hybrid DFT (HSE06) predicts that Sc₂CeLi₃Te₆ [C2/m, No. 12] has a theoretical band gap of 1.47 eV.